First-principles data

r2SCAN+U+rVV10 gives Y3VO6 [Ia-3] (remark: the magnetic order is undecided) a magnetic moment per atom of 0.20 μB/atom. r²SCAN gives Mg2Ru3O8 [C2/m] a magnetic moment per atom of 0.00 μB/atom.